Within r2SCAN+D4, Zn2Si in Fm-3m, cubic is found to have a volume per atom of 16.4 Å^3/atom.
InGa2AlSb2As2 in Cm, monoclinic was studied in r2SCAN meta-GGA, where its minimum optical phonon frequency ω_min at the Γ point (imaginary modes negative) equals 48.62 cm-1.
RbIF6 in R-3, rhombohedral was studied in r2SCAN meta-GGA (remark: without LO-TO splitting), where its highest-frequency Γ mode without LO–TO splitting equals 567 cm-1.
Within HISS, Cu2MgGeS2Te2 in Fmm2 (on the lattice of Cu2CdGeS2Te2) is found to have a computed direct band gap of 1.469 eV.
Within r2SCAN meta-GGA, ScRhAu2 in P4/mmm (-1.5% uniaxial strain along [110]) is found to have a minimum optical phonon frequency ω_min at the Γ point (imaginary modes negative) of 93.31 cm-1.
Within SCAN+rVV10, InAl2P2N in Imm2, orthorhombic is found to have a computed direct band gap of 1.297 eV.
cubic niobium-tin (uniaxial strain ε = -2% along [111]) was studied in DFT-LDA, where its average DOS within approximately ±0.2 eV of the Fermi level equals 1.384 states/eV per atom.
LaAuMn2 in R3m, rhombohedral was studied in DFT (PBEsol) (remark: not the ground state), where its computed band gap equals 0.00 eV.
Sc2Ru3Al in Cmmm was studied in r2SCAN+SOC, where its average DOS within approximately ±0.2 eV of the Fermi level equals 0.831 states/eV per atom.
Within HSE06 hybrid DFT, In3GaAlN5 in R3m (-1.5% biaxial strain in the (10-10) plane) is found to have a computed band gap of 1.34 eV.
HfTaAsP in P-6m2, hexagonal was studied in DFT (PBEsol), where its average DOS within approximately ±0.2 eV of the Fermi level equals 0.417 states/eV per atom, its arithmetic mean of the Voigt and Reuss shear moduli equals 88.70 GPa, its Young's modulus (Voigt–Reuss–Hill average) equals 225.7 GPa, its elastic tensor component C11 equals 242.1 GPa, its elastic tensor component C12 equals 112.0 GPa and its elastic tensor component C13 equals 129.6 GPa.
MgZnAl in F-43m, cubic was studied in AM05, where its volume per atom equals 19.1 Å^3/atom.
Hf2CS in R-3m, rhombohedral was studied in rSCAN (remark: doubtful: it includes the strain energy of another functional's geometry), where its formation energy per atom equals -1.46 eV/atom.
Within r2SCAN meta-GGA, TaAlCu4 in F-43m, cubic is found to have an average DOS within approximately ±0.2 eV of the Fermi level of 0.842 states/eV per atom.
ordered Hf0.75Zr0.25Se2 in P2/m, monoclinic was studied in r2SCAN meta-GGA, where its minimum optical phonon frequency ω_min at the Γ point (imaginary modes negative) equals 48.59 cm-1, its isotropic average of the lattice thermal conductivity tensor at room temperature equals 2.590 W m⁻¹ K⁻¹ and its isotopically pure lattice thermal conductivity κ_pure at room temperature, averaged over x, y and z equals 2.616 W m⁻¹ K⁻¹.
Sr2MgCu in P4mm, tetragonal (constrained to the Sr2MgAg lattice) was studied in DFT (PBEsol), where its ρ_0λ along c equals 17.33 10⁻¹⁶ Ω m².